{"formula": "Ba2Se3S", "sg": "P1", "case": "As substituting for Se (site 2 of 3), 1 in 18", "xc": "GGA-PBEsol", "computed energy separation between the highest filled and lowest empty states [eV]": 0.141}
{"formula": "monoclinic SrAgCrSe3", "sg": "P2_1/m", "case": "Br substitutional on Se (BrSe) (next to 3 Ag and 1 Cr), 8.33% Br-doped", "xc": "HSE12s", "computed energy separation between the highest filled and lowest empty states [eV]": 1.119, "cell spin magnetic moment [μ_B]": 13, "highest spin magnetic moment among all atomic sites [μ_B]": 3.771}